orthorhombic intermetallic Lu3Pb7 [Cmmm, No. 65] by GGA-PBEsol => density 12.22 g/cm³, mean distance to the nearest neighbour 3.193 Å, lattice constant a 4.516 Å, lattice constant b 26.34 Å, lattice constant c 4.514 Å, mean distance from the Lu site to its 12 nearest neighbours 3.379 Å
BaSrTe2 [P4/mmm] by vdW-DF-C09 => elastic constant C33 97.81 GPa, elastic constant C44 16.14 GPa, Poisson's ratio (Hill average) 0.255, longitudinal speed of sound in a polycrystal 3.728 km/s, transverse speed of sound in a polycrystal 2.138 km/s, elastic Debye temperature 208.1 K
hexagonal intermetallic LaPd2Ga [P63/mmc, No. 194] by SevenNet-0 (machine-learned potential) => volume 21 Å³ per atom
orthorhombic magnesium aluminum selenide (MgAl2Se4) [Aem2, No. 39] by HSE => energy relative to the I-4 order 20.16 meV/atom
monoclinic In5Br4I [C2/m, No. 12] by r²SCAN => formation energy -0.8 eV per atom
cubic intermetallic TaCo [Pm-3m, No. 221] by RPA@PBEsol (remark: not the ground state; doubtful: it includes the strain energy of another functional's geometry) => formation energy -0.1 eV per atom
monoclinic indium selenide (InSe) [C2/m, No. 12], [100] axis strained uniaxially by -1% by rSCAN => theoretical band gap 1.4 eV; vs experiment: unstrained InSe (γ): band gap 1.25 eV (direct, bulk)
orthorhombic intermetallic NiAuIn [Imma, No. 74], [010] axis strained uniaxially by -0.8% by WC => density of states within about 0.2 eV of the Fermi level 0.485 states/eV per atom, energy relative to the unstrained cell 0.291 meV/atom, uniaxial stress, positive in tension -0.547 GPa
Ni6Al5Si [Cmmm] by GGA-PBEsol => volume 12 Å³ per atom
Pb2AlGaSn2H2 [P3m1] by MACE-MPA-0 (machine-learned potential) => lowest optical phonon at the zone centre (negative if imaginary) -37.96 cm⁻¹
famatinite Cu3SbS4 [I-42m], +1.6% uniaxial strain along [110] by HSE (remark: doubtful) => theoretical band gap 0.4 eV; vs experiment: unstrained Cu3SbS4 (famatinite, I-42m): band gap 0.74 eV (298 K)
monoclinic Ag2HgGeSeTe3 [Cm, No. 8], Cm configuration, 50% heteroatomic pairs by r²SCAN => lattice constant a 8.877 Å, lattice constant b 8.897 Å, lattice constant c 7.589 Å, density 6.436 g/cm³, mean distance to the nearest neighbour 2.590 Å